When SiC [P3m1] (+3% biaxial strain in the (10-10) plane, other dimensions held) is calculated with PET-OMAD-S (machine-learned potential), the elastic strain energy is 30.16 meV/atom and the ⟨σ_∥⟩ (tension positive) is 14.70 GPa.
We ran PET-MAD-S 1.6+D3(BJ) (machine-learned potential) on orthorhombic Mo2S3Te [Imm2, #44] (uniaxially strained by +1.6% along [100]) and found that its elastic strain energy is 2.613 meV/atom and its applied uniaxial stress (σ > 0 for tension) is 2.597 GPa.
When pre-perovskite PbTiO3 [I4/m, #87] (+3% (001) biaxial strain, out-of-plane dimension fixed) is calculated with PET-OMat-S (machine-learned potential), the elastic strain energy is 6.459 meV/atom and the ⟨σ_∥⟩ (tension positive) is 2.055 GPa.
We ran PET-MAD-S 1.6 (machine-learned potential) on hexagonal TiSiC2 [P63mc, #186] (+3% (0001) biaxial strain, out-of-plane dimension fixed) and found that its elastic strain energy is 26.64 meV/atom and its ⟨σ_∥⟩ (tension positive) is 11.37 GPa.
When tetragonal TaWCo6 [P4/mmm, #123] (+1.6% (001) biaxial strain, out-of-plane dimension fixed) is calculated with EAM (force field), the elastic strain energy is 8.088 meV/atom and the ⟨σ_∥⟩ (tension positive) is 6.375 GPa.
We ran PET-OMat-S (machine-learned potential) on hexagonal K6ZnSe4 [P63mc, #186] (+1.5% (0001) biaxial strain, out-of-plane dimension fixed) and found that its elastic strain energy is 2.111 meV/atom and its ⟨σ_∥⟩ (tension positive) is 0.646 GPa.
We ran SevenNet-0 (machine-learned potential) on Pb2FeNbO6 [P4/mmm] (-1% uniaxial strain along [001]) (remark: not the ground state) and found that its elastic strain energy is 0.703 meV/atom and its applied uniaxial stress (σ > 0 for tension) is -1.701 GPa.
When monoclinic SnSSe [Cm, #8] (+2.4% (100) biaxial strain) is calculated with PBE+D3(BJ), the elastic strain energy is 5.760 meV/atom and the ⟨σ_∥⟩ (tension positive) is 1.522 GPa.
We ran GFN1-xTB (tight binding) on rhombohedral InGa3P4 [R3m, #160] (uniaxially strained by +1.2% along [1-100]) and found that its elastic strain energy is 0.982 meV/atom and its applied uniaxial stress (σ > 0 for tension) is 1.141 GPa.
When a sheet of GeSe (+3% biaxial strain in its plane) is calculated with PET-OMAD-S (machine-learned potential), the elastic strain energy is 12.96 meV/atom and the average in-plane stress (tensile positive) is 1.565 N/m.
When monoclinic Ge3SiO8 [C2/m, #12] (uniaxially strained by +2.25% along [100]) is calculated with rigid-ion Morse (force field), the elastic strain energy is 4.790 meV/atom and the applied uniaxial stress (σ > 0 for tension) is 7.391 GPa.
We ran PET-OMAD-S (machine-learned potential) on PbSi4Ge5 [I-4m2] (-2% biaxial strain in the (001) plane) and found that its elastic strain energy is 5.745 meV/atom and its ⟨σ_∥⟩ (tension positive) is -2.098 GPa.
We ran GGA-PBEsol on rock-salt YN (-1.6% (001) biaxial strain) and found that its elastic strain energy is 10.12 meV/atom and its ⟨σ_∥⟩ (tension positive) is -6.992 GPa.
When tetragonal Mg3ZnO4 [P4/mmm, #123] (-4.5% [001] uniaxial strain, lateral dimensions fixed) is calculated with GGA-PBEsol, the elastic strain energy is 21.25 meV/atom and the applied uniaxial stress (σ > 0 for tension) is -17.19 GPa.
We ran GGA-PBE on trigonal Al3NPAs [P3m1, #156] (-2.4% (0001) biaxial strain, out-of-plane dimension fixed) and found that its elastic strain energy is 14.11 meV/atom and its ⟨σ_∥⟩ (tension positive) is -5.262 GPa.
When rock-salt AgCl [Fm-3m, #225] (-2% (111) biaxial strain) is calculated with PBE+D3(BJ), the elastic strain energy is 0.955 meV/atom and the ⟨σ_∥⟩ (tension positive) is -0.388 GPa.